Simulation summary

Within SCAN+rVV10, Au substituting for Pb (next to 5 Se and 1 Te) in Pb5Se2Te3 (Fmmm) (1 in 15) (remark: doubtful: it includes the strain energy of another functional's geometry) is found to have a substitutional energy of 1.8 eV.

A neutral interstitial O atom (O$_{\mathrm{i}}$) in AgAl (P2$_1$/m, #11) (Ag-rich environment, 32 atoms per supercell) was studied in SCAN+rVV10 (remark: doubtful: it includes the strain energy of another functional's geometry), where its formation enthalpy equals -3.4 eV.

A Sb-for-Ge substitution (SbGe) (site 2 of 2) in Ge$_3$O$_8$Sn (C2, #5) (1/6 substitution) was studied in PBEsol, where its substitutional energy equals 2.4 eV.

A Zn-for-Ni substitution (ZnNi) in cubic strontium nickelate (1/8 substitution) was studied in r2SCAN, where its substitutional energy equals -0.1 eV.

Within HSE06, Hf substituting for Ga in wurtzite GaAs (P63mc) (4.17% Hf) is found to have a theoretical width of the largest electronic gap close to E$_F$ of 1.398 eV and a theoretical energy gap between occupied and unoccupied states of 0.000 eV. In experiments on undoped GaAs (phase not stated), the band gap is 1.4 eV (direct, absorption edge).

Within LDA, Mo$_3$Nb(110) surface (Fm$\bar{3}$m, #225) (11.2 Å thick) (remark: doubtful) is found to have a mean density of states in a window of roughly ±0.2 eV centred on E$_F$ of 0.787 states/eV per atom.

Co$_4$MgSc$_2$Zn (Amm2, #38) was studied in r2SCAN, where its maximum zone-centre vibrational frequency of the computational cell equals 361.0 cm-1, its ν (Hill average) equals 0.285, its polycrystalline longitudinal sound velocity equals 5.867 km s⁻¹, its v$_t$ (polycrystal) equals 3.214 km s⁻¹ and its θ$_D$^el equals 448.7 K.

AgCd$_2$Cu$_3$S$_4$Si$_2$Te$_4$ (C2, #5) was studied in WC (remark: doubtful: it includes the strain energy of another functional's geometry), where its mixing energy relative to Cu$_2$CdSiS$_2$Te$_2$ and Ag$_2$CdSiS$_2$Te$_2$ in the Fmm2 structure equals 3.896 meV/atom.

Mo$_2$Ti$_3$(0001) surface (R$\bar{3}$m, #166) (13.7 Å thick) was studied in r2SCAN, where its surface energy per unit area equals 2.5 J/m2.

Within r2SCAN, a Ga-for-Al substitution (GaAl) (site 2 of 2) in Ag$_3$Al$_2$Cu (P3m1, #156) (1/8 substitution) is found to have a substitutional energy of 0.1 eV.

Within HSE12, AgMgZr(110) surface (P4/nmm, #129) (11.6 Å thick) is found to have a mean density of states in a window of roughly ±0.2 eV centred on E$_F$ of 0.521 states/eV per atom.

Within PBEsol, Pd substituting for Al in Pt3Al (I4/mcm) (12.5% Pd) is found to have a mean density of states in a window of roughly ±0.4 eV centred on E$_F$ of 0.743 states/eV per atom.

Within MS-PBEl, PtTi$_2$ (I4/mmm, #139) (remark: doubtful: it includes the strain energy of another functional's geometry) is found to have an enthalpy of formation of -0.8 eV atom⁻¹.

monoclinic Pt$_3$Si(110) surface (13.6 Å thick) was studied in r²SCAN+SOC, where its work function φ equals 5.4 eV.

Within LDA, a two-dimensional (2D) nanosheet of InSSbSe$_2$ (P3m1, #156) (number of layers: 2) is found to have an electron effective mass of 0.20 m_0.

SSe$_3$SiSn$_2$ (Cm, #8) was studied in TASK, where its theoretical bandgap energy equals 1.6 eV.